Q: What does MACE-MPA-0 (machine-learned potential) give for a neutral O vacancy (site 2 of 3) in SnGe3O8 (Cmmm) (24-atom cell, from the pure elements)?
A: The formation energy is 4.20 eV.

Task: estimate the PBEsol result for a neutral nitrogen interstitial (N$_{i}$) in Hf$_{2}$N$_{2}$S (Immm, no. 71) (25-atom supercell, referenced to the pure elements) (remark: doubtful).
Answer: formation energy 2.23 eV

Task: estimate the PBE result for a neutral scandium antisite on the indium site (Sc$_{In}$) in Sc$_{2}$InN$_{3}$ (P$\bar{3}$m1, no. 164) (36-atom supercell, referenced to the pure elements).
Answer: formation energy -4.30 eV

Task: estimate the RPBE result for a neutral oxygen-site vacancy (V$_{O}$) (next to 1 Al) in In$_{2}$GaAlO$_{6}$ (P$\bar{6}$m2, no. 187) (30-atom supercell, referenced to the pure elements) (remark: doubtful: it includes the strain energy of another functional's geometry).
Answer: formation energy 4.29 eV

Q: What does PBE+D3(BJ) give for neutral lithium in an interstitial position (Li$_{i}$) in γ-gallium monoselenide (R3m, no. 160) (28-atom supercell, Ga-rich conditions)?
A: The formation energy is -0.25 eV.

Q: What does PBEsol give for a neutral copper antisite on the hafnium site (Cu$_{Hf}$) in MoSi2-type Hf$_{2}$Cu ((001) biaxial strain ε = -1%, 27-atom cell, Cu-rich limit)?
A: The formation energy is 1.09 eV.

Task: estimate the LDA result for a neutral lithium-site vacancy (V$_{Li}$) (next to 1 As, 4 Li and 3 Sb) in ordered Li$_{3}$Sb$_{0.5}$As$_{0.5}$ (R$\bar{3}$m, no. 166) (32-atom supercell, referenced to the pure elements).
Answer: formation energy 1.00 eV

Task: estimate the rSCAN result for a neutral selenium antisite on the tellurium site (Se$_{Te}$) (3-fold site) in ZrMoSe$_{2}$Te$_{2}$ (Pm, no. 6) (24-atom supercell, referenced to the pure elements) (remark: doubtful: it includes the strain energy of another functional's geometry).
Answer: formation energy -0.70 eV

Q: What does r2SCAN give for a neutral vanadium-site vacancy (v$_{V}$) (site 2 of 2) in HfTiV$_{2}$O$_{8}$ (Cmm2, no. 35) (24-atom supercell, referenced to the pure elements) (remark: doubtful: it includes the strain energy of another functional's geometry)?
A: The formation energy is 7.83 eV.

Q: What does PET-OMat-S (machine-learned potential) give for a neutral hafnium-site vacancy (V$_{Hf}$) in scheelite-type hafnium germanate (24-atom supercell, referenced to the pure elements)?
A: The formation energy is 16.67 eV.

Task: estimate the PBE result for a neutral tungsten-site vacancy (V$_{W}$) in a sheet of WSSe (36-atom supercell, referenced to the pure elements) (remark: doubtful: it includes the strain energy of another functional's geometry).
Answer: formation energy 5.82 eV

Q: What does WC give for a neutral Cl vacancy in a sheet of CdCl2 (36-atom cell, Cd-rich) (remark: doubtful: a missing or small moment may come from starting with too little spin, or none)?
A: The formation energy is 1.89 eV.

Task: estimate the PBE result for a neutral N interstitial in FeSi2 (P4/mmm) (24-atom cell, from the pure elements).
Answer: formation energy 1.37 eV

Q: What does PBE give for a neutral aluminum interstitial (Al$_{i}$) in Ti$_{4}$InAlN$_{2}$ (P$\bar{6}$m2, no. 187) (32-atom supercell, referenced to the pure elements)?
A: The formation energy is 2.52 eV.

Task: estimate the PBE result for a neutral tellurium-site vacancy (V$_{Te}$) in KNaTe (Pnma, no. 62) (24-atom supercell, referenced to the pure elements).
Answer: formation energy 3.71 eV

Task: estimate the PET-OMAD-S (machine-learned potential) result for a neutral phosphorus antisite on the boron site (P$_{B}$) (site 2 of 2) in Ga$_{4}$B$_{2}$P$_{5}$Sb (P3m1, no. 156) (36-atom supercell, referenced to the pure elements).
Answer: formation energy 0.55 eV